| Compound | Symmetry | Case | Functional | Seebeck coefficient with 10¹⁹ electrons per cm³ at 300 K, with scattering in proportion to the density of states [μV/K] | Seebeck coefficient with 10¹⁹ holes per cm³ at 300 K, with scattering in proportion to the density of states [μV/K] |
|---|---|---|---|---|---|
| sulvanite-type Cu3TaSe4 | P-43m | temperature: 300, bands: hse06, doping: 19 | Boltzmann transport with scattering in proportion to the density of states (r2SCAN's bands fitted to HSE06's, with spin-orbit coupling) | -385 | 266 |
| CaO | P6_3/mmc, hexagonal | temperature: 300, bands: hse06, doping: 19 | Boltzmann transport with scattering in proportion to the density of states (r2SCAN's bands fitted to HSE06's, with spin-orbit coupling) | -309 | 239 |